{"compound": "Y3GaN2", "space_group": "P63/mmc", "method": "r2SCAN", "bulk modulus B0 [GPa]": 113}
{"compound": "Y3TaO7", "space_group": "Cmcm", "method": "HSE06", "calculated Eg^dir [eV]": 5.27, "bandgap calculated with spin–orbit coupling (SOC) [eV]": 5.07}
{"compound": "TlBiTe2", "space_group": "R-3m", "system": "no spin", "method": "r2SCAN+rVV10", "bulk modulus B0 [GPa]": 35}
{"compound": "Fe7Au2Al", "space_group": "Pmma", "method": "r2SCAN", "remark": "the magnetic order is undecided", "maximum atomic magnetic moment μ_max [μ_B]": 3.12, "saturation magnetic polarisation Js [T]": 1.66, "abs((N_↑ − N_↓)/(N_↑ + N_↓)) at EF [%]": 55, "energy of the lowest non-ferromagnetic order relative to the ferromagnetic state [meV per magnetic atom]": 3}
{"compound": "trigonal yttrium oxide fluoride", "system": "(0001) slab", "method": "r2SCAN", "ionization potential [eV]": 6.73}
{"compound": "NaWO3", "space_group": "P4/mbm", "system": "(102) slab", "method": "r2SCAN", "vacuum work function [eV]": 3.07}
{"compound": "Y3SbO6", "space_group": "C2/c", "method": "HSE06", "average volume per atom [Å³/atom]": 15.1}
{"compound": "Co4Rh5Zn", "space_group": "P4/mmm", "method": "r2SCAN", "density [g/cm³]": 10.51, "E_compound − E_competing phases [meV/atom]": 55, "atomization energy per atom [eV atom⁻¹]": 4.81, "density of states at the Fermi energy [per eV per atom]": 0.73}
{"compound": "TiTa2AsP6O24", "space_group": "R3", "method": "r2SCANh", "net spin moment [μ_B/atom]": 0.00}
{"compound": "PdSb32O47", "space_group": "P1", "method": "r2SCANh", "formation energy [eV atom⁻¹]": -1.34}
{"compound": "HfPtGa", "space_group": "F-43m", "method": "r2SCAN", "maximum atomic magnetic moment μ_max [μ_B]": 0.19, "saturation magnetic polarisation Js [T]": 0.14, "abs((N_↑ − N_↓)/(N_↑ + N_↓)) at EF [%]": 56}
{"compound": "CsInHfBr6", "space_group": "F-43m", "method": "r2SCAN+rVV10", "formation energy [eV atom⁻¹]": -1.57}
{"compound": "ZnTa4S8", "space_group": "P63/mmc", "method": "r2SCAN", "calculated bandgap [eV]": 0.00}
{"compound": "CsYCdS3", "space_group": "Cmcm", "system": "P-on-S substitution", "method": "r2SCAN+rVV10, against HSE06's band edges", "defect donor level below the conduction band edge [eV]": 2.40, "acceptor transition level relative to the valence band maximum [eV]": 1.59, "deepest defect energy level (above the VBM or below the CBM, whichever is closer) [eV]": 1.59, "peak position of the acceptor luminescence band [eV]": 1.52, "defect capture barrier Eb (classical) [eV]": 0.88}
{"compound": "Cd2InGaGe2N6", "space_group": "P1", "method": "r2SCAN", "average volume per atom [Å³/atom]": 13.2}
{"compound": "TaNi2Ru", "space_group": "P4_2/mmc", "method": "r2SCAN", "formation energy [eV atom⁻¹]": -0.33}